Calculations on SrScAs [#129] with DFT-PBEsol (remark: doubtful) yield a ρ_ph(300 K) in the ab plane of 66.26 μΩ cm, a c-axis electron-phonon resistivity at 300 K of 59.64 μΩ cm, an electron-phonon coupling parameter of 0.218 and an electronic MFP λ_e (T = 300 K) of 7.056 nm.
With DFT-r2SCAN, we obtain for CaCu2Zn3 [#191] a ρ_ph(300 K) in the ab plane of 11.69 μΩ cm, a c-axis electron-phonon resistivity at 300 K of 6.526 μΩ cm, an electron-phonon coupling parameter of 0.347 and an electronic MFP λ_e (T = 300 K) of 12.31 nm.
With DFT-r2SCAN, we obtain for Nb2RuMo2 [#139] a ρ_ph(300 K) in the ab plane of 25.54 μΩ cm, a c-axis electron-phonon resistivity at 300 K of 39.04 μΩ cm, an electron-phonon coupling parameter of 0.655 and an electronic MFP λ_e (T = 300 K) of 4.459 nm.
With DFT-r2SCAN, we obtain for Sr2RhAuN [#123] a ρ_ph(300 K) in the ab plane of 22.30 μΩ cm, a c-axis electron-phonon resistivity at 300 K of 3.310 μΩ cm, an electron-phonon coupling parameter of 0.166 and an electronic MFP λ_e (T = 300 K) of 19.11 nm.
Calculations on CaAlSi [#129] with DFT-r2SCAN yield a ρ_ph(300 K) in the ab plane of 21.80 μΩ cm, a c-axis electron-phonon resistivity at 300 K of 47.88 μΩ cm, an electron-phonon coupling parameter of 0.484 and an electronic MFP λ_e (T = 300 K) of 5.740 nm.
Calculations on BaMgAg [P4/nmm] with DFT-r2SCAN yield a ρ_ph(300 K) in the ab plane of 29.63 μΩ cm, a c-axis electron-phonon resistivity at 300 K of 127.1 μΩ cm, an electron-phonon coupling parameter of 0.686 and an electronic MFP λ_e (T = 300 K) of 4.952 nm.
With DFT-r2SCAN, we obtain for YCuIn3 [#107] a ρ_ph(300 K) in the ab plane of 14.63 μΩ cm, a c-axis electron-phonon resistivity at 300 K of 43.82 μΩ cm, an electron-phonon coupling parameter of 0.241 and an electronic MFP λ_e (T = 300 K) of 15.44 nm.
Calculations on CuHfSn [#186] with DFT-PBEsol yield a ρ_ph(300 K) in the ab plane of 64.74 μΩ cm, a c-axis electron-phonon resistivity at 300 K of 16.33 μΩ cm, an electron-phonon coupling parameter of 0.278 and an electronic MFP λ_e (T = 300 K) of 7.470 nm.